Computed values

At the r2SCAN+rVV10 level, the band of the Si-O stretch of OH bonded to Si (mixed with the motion of the slab's own bonds; bend of OH bonded to Si; the higher in wavenumber of 2 such; 4 modes per cell) at the reacting site before the step Ga-O-H* + HfCl4 → Ga-O-HfCl3* + HCl (earlier: GaMe3 binds at O-H and loses Me as CH4, then H2O replaces the grafted group's Me with OH, releasing CH4 (twice)) on α-cristobalite SiO2(101) slab bearing 4.9 single silanols (≡Si-OH) per square nanometer of surface (supercell cross-section 1.6 nm²) shows a mean length of the stretching bonds of 1.622 Å, a Cartesian force constant between the bond's two atoms (along the bond) of 27.6 eV/Å² and a share of the named motion in the band of 59 %.